Task: estimate the DFT-LDA result for LaNi2Al3 in P6/mmm.
Answer: DOS near E_F (about ±0.2 eV) 0.647 states/eV per atom

Task: estimate the PET-OMat-S+D3(BJ) (machine-learned potential) result for BI₃ in P6₃/m (at a pressure of 8 GPa) (remark: without LO-TO splitting).
Answer: maximum zone-center phonon frequency (no LO-TO splitting) 718 cm^-1

Q: What does DFT (PBEsol) give for BaSe₃ in Cmcm?
A: The softest optical mode frequency at q = 0 (negative if unstable) is 42.54 cm^-1.

Task: estimate the optB86b-vdW result for O₃Rb in P2₁ (remark: doubtful: it includes the strain energy of another functional's geometry).
Answer: formation enthalpy -0.77 eV per atom

Task: estimate the DFT (PBEsol) result for BaGa₂S₂Te₂ in Cccm.
Answer: hole effective mass m_h* harmonically averaged over directions 0.594 m₀, Hill-averaged shear modulus G_H 15.81 GPa, isotropic Young's modulus in the Voigt–Reuss–Hill (VRH) scheme 40.12 GPa, highest Γ-point phonon frequency of the simulation cell 345.3 cm^-1, Voigt-Reuss-Hill Poisson ratio ν_VRH 0.269 and longitudinal wave speed c_L in a polycrystal 3.269 km s⁻¹

Q: What does HSE06 hybrid DFT give for AgCu₂Ir in P4/mmm?
A: The bulk modulus B is 154 GPa.

Task: estimate the HISS result for Co₂CuW in I4/mmm (remark: doubtful: a missing or small moment may come from starting with too little spin, or none).
Answer: softest optical mode frequency at q = 0 (negative if unstable) 148.7 cm^-1

Task: estimate the r2SCAN meta-GGA result for BaCdTe₂ in I4̄m2.
Answer: softest optical mode frequency at q = 0 (negative if unstable) 50.89 cm^-1

Q: What does DFT (PBEsol) give for BiF₆Y in Fm3̄m (remark: without LO-TO splitting)?
A: The maximum zone-center phonon frequency (no LO-TO splitting) is 565 cm^-1.

Q: What does PET-OMat-S (machine-learned potential) give for CuNiSn in P4₂/mmc?
A: The elastic constant C44 is 53.23 GPa, the Voigt-Reuss-Hill Poisson ratio ν_VRH is 0.331, the longitudinal wave speed c_L in a polycrystal is 4.529 km s⁻¹, the polycrystalline transverse sound velocity is 2.275 km s⁻¹ and the Θ_D (elastic) is 297.9 K.

Q: What does r2SCAN meta-GGA give for Mg2Pd3Sb in P-3m1 (remark: without LO-TO splitting)?
A: The maximum zone-center phonon frequency (no LO-TO splitting) is 257 cm^-1.

Q: What does r2SCAN meta-GGA give for IrRh₃ in P4/mmm?
A: The ab-plane ρ × λ is 3.834 10⁻¹⁶ Ω m² and the ρλ product along [001] is 4.075 10⁻¹⁶ Ω m².